{"compound": "InAuSe2", "space_group": "P3m1, no. 156", "method": "PET-MAD-S 1.6 (machine-learned potential)", "mean atomic volume [A^3/atom]": 28.1}